Computed values

* WMoO₆ (tungsten molybdenum oxide) (P4cc, No. 103), +1% biaxial strain parallel to (110): GGA-PBEsol E(ε) − E(0) 1.690 meV/atom, average in-plane stress (tensile positive) 1.923 GPa